Simulation summary

Within r2SCAN, cubic antiperovskite Li₃OBr is found to have a change of the gap with temperature near 300 K at a fixed lattice, with r2SCAN's phonons of -0.508 meV/K.

Within r²SCAN ΔSCF with a full core hole, Br–Si–NH–Si(O)–OCH3 dimers at −1.9% strain is found to have a Si 2p shift of the left atom of 1.31 eV and a Si 2p shift of the right atom of 1.76 eV.

BAs, doped with 10^19.43 cm⁻³ Be, grown at 900 °C with anion share 0.25 was studied in r²SCAN (remark: an upper limit), where its log10 of the compensating charge per cm³ equals 12.

The (010) surface of GaTeI (space group Pnnm) was studied in band alignment in G0W0 (on r²SCAN's bands), where its ionisation energy by G0W0 equals 7.02 eV and its electron affinity by G0W0 at the most stable face equals 4.20 eV.